First-principles data

crystal & case & method & remark & result \\
\hline
CH$_{3}$CH(CH$_{3}$)OH(a) → CH$_{3}$C(CH$_{3}$)OH(a) + H(a) on the Cu(111) facet & - & optB88-vdW//rev-vdW-DF2 & not checked against measurements & reaction energy E$_{rxn}$, non-interacting separate adsorbates 1.02 eV \\
amorphous SiO$_{2}$ surface with an OH density of 4.1 nm⁻² & reaction [C4H9O3P]H* + Ru(EtCp)(dmpd) → [C4H9O3P]Ru(EtCp)* + Hdmpd (Ru(EtCp)(dmpd) = (2,4-dimethylpentadienyl)(ethylcyclopentadienyl)ruthenium) at a full inhibitor layer of butylphosphonic acid (bound by BuPO3H2 + OH* → PC4H10O3* + H2O; 3.4 per nm²), supercell area of 1.45 nm² & ωB97M-V//r²SCAN+rVV10 & not checked against measurements; one patch of a glass that a learned potential made; the separated products may be too high; the slab has a lower form & overall reaction energy, separated reactants to separated products 0.81 eV \\
the reaction TiH(NH2)Cl* → Ti(NH2)Cl* + H* on N/Ti-terminated TiN(100) & - & optB88-vdW//rev-vdW-DF2 & this method puts whole depositions too far uphill & reaction energy E$_{rxn}$, non-interacting separate adsorbates 0.82 eV \\
reaction Ru(C6H6)(tmm)* → Ru(cyclo[CCHCHCHCHCH])(tmm)* + H* on Ru(0001) & tmm: trimethylenemethane & optB88-vdW//rev-vdW-DF2 & this method puts whole depositions too far uphill & reaction energy E$_{rxn}$, non-interacting separate adsorbates -2.86 eV \\
CHCHC(a) → CCHC(a) + H(a) on the Rh(211) facet & - & optB88-vdW//rev-vdW-DF2 & not checked against measurements & reaction energy E$_{rxn}$, non-interacting separate adsorbates 0.46 eV \\
Mo(110) with 5.4 Cl per nm² on its terrace & etch step *MoOCl + *Cl → MoOCl2(g) (the Mo is an adatom, and takes Cl from the terrace), 1.12 nm² cell & rev-vdW-DF2//r²SCAN+rVV10 & not checked against measurements & reaction energy excluding product desorption 0.15 eV \\
the reaction CH4* → CH3* + H* on Al-terminated RuAl(100) precovered with 7.4 CH3 per nm² & 1.07 nm² cell & RPBE//rev-vdW-DF2 & not checked against measurements; the layer rearranges into a higher form than its reference, and a lower one may exist & reaction energy E$_{rxn}$, non-interacting separate adsorbates 1.45 eV \\
Cu2O(100) with 5.6 bridging OH per nm² (a model of copper's native oxide) & reaction RuCp2 → C10H9Ru* + H* (by C-H scission, and then H2O leaves to the gas, taking the surface's OH with it; RuCp2 = bis(cyclopentadienyl)ruthenium), 1.43 nm² cell & r²SCAN+rVV10 & not checked against measurements & overall reaction energy, separated reactants to separated products -0.43 eV \\
W(110), with half a layer of O in threefold hollows (2×1) & reaction HfCp(NMe2)3 → Hf(C5H5)(NMe2)2* + NMe2* (HfCp(NMe2)3 = (cyclopentadienyl)tris(dimethylamido)hafnium), 1.13 nm² cell & r²SCAN+rVV10 & not checked against measurements & reaction energy from the separated reactants to the adsorbed products -2.56 eV \\
reaction Al(iPr-amd)I* → AlI* + iPr-amd* on Al/Co-terminated CoAl(110) & iPr-amd: N,N'-diisopropylacetamidinate & RPBE//rev-vdW-DF2 & this method puts whole depositions too far uphill; a bond is so stretched that an adsorbate may be little more than its pieces & reaction energy E$_{rxn}$, non-interacting separate adsorbates 1.83 eV \\
amorphous WO$_{3}$ with 4.1 OH/nm² (model of the native oxide on W) & reaction [C4H9O3P]H* + MoCl5 → [C4H9O3P]MoCl4* + HCl at a full inhibitor layer of butylphosphonic acid (bound by BuPO3H2 + OH* → PC4H10O3* + H2O; 1.4 per nm²), supercell area of 1.46 nm² & rev-vdW-DF2//r²SCAN+rVV10 & not checked against measurements; a chelated product may be lower; one patch of a glass that a learned potential made & overall reaction energy, separated reactants to separated products 0.47 eV \\
H-capped silicon (100)-(2×1) surface, one H on each atom of the dimers & reaction Mo(MeCp)(CO)2(NO) → Mo(CO)2(NO)* + MeCp* (opening one of the surface's Si-Si bonds; Mo(MeCp)(CO)2(NO) = dicarbonyl(methylcyclopentadienyl)(nitrosyl)molybdenum), supercell area of 1.18 nm² & HSE06-D3(BJ)//r²SCAN+rVV10 & not checked against measurements & reaction energy from the separated reactants to the adsorbed products 1.45 eV \\
CH$_{3}$CHC(O)CHCHCHC* + O* → CH$_{3}$CHC(O)CCHCHC* + OH* on Ir(111) & - & RPBE//rev-vdW-DF2 & not checked against measurements & reaction energy E$_{rxn}$, non-interacting separate adsorbates 0.32 eV \\
amorphous Si$_{3}$N$_{4}$ with surface densities of 4.3 NH$_{2}$ and 4.3 NH per nm² & reaction RuCpEt(CO)2 → Ru(C5H5)Et(CO)* + CO (RuCpEt(CO)2 = dicarbonyl(cyclopentadienyl)(ethyl)ruthenium) at a full inhibitor layer of acetic acid (bound by AcOH + NH2* → C2H3O2* + NH3; 4.3 per nm²), less one molecule per cell,, supercell area of 1.16 nm² & optB88-vdW//r²SCAN+rVV10 & not checked against measurements; its edge-sharing tetrahedra may be unusually reactive; one patch of a glass that a learned potential made; the slab has a lower form & reaction energy from the separated reactants to the adsorbed products 0.80 eV \\
fluorinated α-Al2O3(0001), with 15.3 F per nm² & ligand transfer F* + AlCl3 → Cl* + AlFCl2, which hands Cl to a top Al atom (originally bonded to 3 O and 3 F), 1.37 nm² cell & ωB97M-V//r²SCAN+rVV10 & not checked against measurements; a surface atom is also pulled from its site & energy of the adsorbed products relative to the separated reactants, before desorption 0.78 eV \\